1. zinc-blende gallium antimonide (space group No. 216), Cr_Ga defect, net spin 3 μB at charge 0 and 4 μB at charge -1: HSE06 + one-dimensional multiphonon theory (remark: may be a broken-symmetry spin state; from an extrapolated curve; near or past the s-wave limit, so it only shows fast capture; such values missed their lab check badly, and real capture can be far faster) hole trapping cross-section at 450 K, direct multiphonon mechanism, trap charge -1 before capture 3.3e-14 cm²